DFT results

At the DFT-r2SCAN level, LuInV2O8 (I-4) shows a cell volume per atom of 11 Å3/atom.

According to DFT-PBEsol, the Ba-Rh-Ga compound Ba$_{2}$Rh$_{2}$Ga (R$\bar{3}$m) has a calculated energy gap of 0.0 eV.

According to DFT-PBEsol, silver bromide (AgBr$_{3}$) (R$\bar{3}$m) has a lowest zone-centre optic mode frequency (negative when imaginary) of 51.02 cm^-1.

According to r2SCAN+D3(BJ), LiBiOSe (P4/nmm) (-2.25% biaxial strain in the (001) plane, other dimensions held) (remark: without LO-TO splitting) has a highest Γ-point phonon frequency of 509 cm^-1.

According to rVV10, MgGeO$_{3}$ (P2$_{1}$/m) (+3.6% biaxial strain in the (001) plane) has an energy difference ΔE with respect to the unstrained lattice of 22.46 meV per atom and an average in-plane normal stress (+ tensile, − compressive) of 7.890 GPa.

According to PBEsol+SOC, BaCoS$_{2}$O$_{8}$ (C2/m) (remark: doubtful: the run may have ended in a false, metastable or unconverged electronic or spin state) has a highest atom-resolved orbital moment m$_{L}$ in absolute value of 0.194 μ_B.

At the DFT-r2SCAN level, WNbCu3Al3 (P4mm) shows a cell volume per atom of 14 Å3/atom.

According to DFT-HSE06, half-Heusler TiNiSb has a calculated energy gap of 0.0 eV.

According to AM05, SbSO (I4/mmm) (+2% uniaxial strain along [110]) has a cell volume per atom of 18 Å3/atom.

At the DFT-r2SCAN level, Cd$_{7}$S$_{4}$Se$_{3}$ (R3m) shows a formation energy of -0.8 eV/atom.

According to DFT-HSE06, the Ba-Sc-Al compound BaScAl (P4/nmm) (on the lattice of BaScSn) has a D(E) averaged from about 0.2 eV below to about 0.2 eV above E$_{F}$ of 0.293 states/eV per atom.

At the PET-MAD-S 1.6 (machine-learned potential) level, the Ti-Pd-Cu compound TiPdCu (I4mm) shows a C$_{44}$ of 67.58 GPa and a Poisson's ratio (Hill) of 0.363.